Compound & Case & Functional & Remark & Result \\
\hline
(010) surface of fluorinated β-Ga$_2$O$_3$, 11.6 F atoms/nm² & ligand transfer F* + SiCl4 → Cl* + SiFCl3, which hands Cl to a top Ga atom (originally bonded to 3 F and 2 O), surface unit cell of 1.37 nm² & rev-vdW-DF2//r²SCAN+rVV10 & not checked against measurements; the surface is metastable, as it has a lower form & adsorption energy of the unreacted molecule (negative = exothermic) -0.51 eV; energy of the adsorbed product state with respect to the separated reactants -0.61 eV \\
Si at the coincidence interface of Ru(0001) with Si-terminated 3C-SiC(111) & substituting on the most open Ru site, one solute atom per 0.76 nm², matched at 4:3 surface cells, rotated by 30°, SiC strained by 1.4% and 1.4% & DFT-r2SCAN & not checked against measurements; an idealized interface, with no sites tried inside the SiC & energy change on moving the solute from a substitutional site in bulk Ru to the segregation site -0.53 eV \\
bulk GaAs (F-43m) in which 3.7% of the arsenic sites are occupied by germanium (impurity density 8.1×10²⁰ cm⁻³) & regularly spaced neutral dopants, constrained to the pristine r2SCAN cell, no SO coupling & DFT-r2SCAN & not checked against measurements & E$_{VBM}$ − E$_F$ of the pure host at equal hole concentration with a homogeneous compensating background charge 0.251 eV \\
hydroxylated α-cristobalite SiO$_2$(101) with 4.9 single silanols per nm² & reaction O-Hf(OMe)3* + H → O-Hf(OMe)2* + MeOH (ligand's removal by a hydrogen atom; following O-H* + Hf(OMe)4 → O-Hf(OMe)3* + MeOH; the grafted Hf is bonded to one O and one OH of the surface), surface cell area 1.63 nm² & r²SCAN+rVV10 & not checked against measurements & energy barrier measured from the adsorbed state 0.44 eV; transition state energy with respect to the isolated reactants 0.28 eV; reverse activation energy from the adsorbed products 0.26 eV; overall energy barrier including desorption (largest rise from any state to a later one) 0.96 eV \\